Calculated properties

Calculations on LiNd2RhO6 (P21/c) with r2SCAN (remark: 4f levels left out) yield a calculated band gap of 0.0 eV.